{"formula": "chalcopyrite AgAlTe2", "xc": "r2SCAN meta-GGA", "electronic permittivity by r2SCAN": 7.62}
{"formula": "CsSb2F7", "sg": "C2", "xc": "r2SCAN meta-GGA", "electronic permittivity by r2SCAN": 2.39}
{"formula": "NaGeSbO5", "sg": "C2/c", "xc": "r2SCAN meta-GGA", "electronic permittivity by r2SCAN": 3.29}
{"formula": "SbTeI", "sg": "P3m1", "xc": "r2SCAN meta-GGA", "electronic permittivity by r2SCAN": 12.91}
{"formula": "Cs2HgS2", "sg": "Pbam", "xc": "r2SCAN meta-GGA", "electronic permittivity by r2SCAN": 3.67}
{"formula": "La2O2Se", "sg": "I4/mmm", "xc": "r2SCAN meta-GGA", "electronic permittivity by r2SCAN": 5.54}
{"formula": "ordered BiIn0.5Al0.5Se3", "sg": "R3m", "xc": "r2SCAN meta-GGA", "electronic permittivity by r2SCAN": 12.14}
{"formula": "Ba2HOI", "sg": "Cmme", "xc": "r2SCAN meta-GGA", "electronic permittivity by r2SCAN": 3.75}
{"formula": "Rb2MgCl4", "sg": "I4/mmm", "xc": "r2SCAN meta-GGA", "electronic permittivity by r2SCAN": 2.51}
{"formula": "BaTeO3", "sg": "P21/m", "xc": "r2SCAN meta-GGA", "electronic permittivity by r2SCAN": 3.64}
{"formula": "BiGeSbO6", "sg": "P312", "xc": "r2SCAN meta-GGA", "electronic permittivity by r2SCAN": 4.63}
{"formula": "RbSbF6", "sg": "R-3", "xc": "r2SCAN meta-GGA", "electronic permittivity by r2SCAN": 2.00}
{"formula": "K2HfP2", "sg": "Ibam", "xc": "r2SCAN meta-GGA", "electronic permittivity by r2SCAN": 5.29}
{"formula": "stannite Cu2HgGeS4", "xc": "r2SCAN meta-GGA", "electronic permittivity by r2SCAN": 10.54}
{"formula": "Li3H2F", "sg": "Cmcm", "xc": "r2SCAN meta-GGA", "electronic permittivity by r2SCAN": 2.66}
{"formula": "LiCuSb2S4", "sg": "P21/m", "xc": "r2SCAN meta-GGA", "electronic permittivity by r2SCAN": 9.60}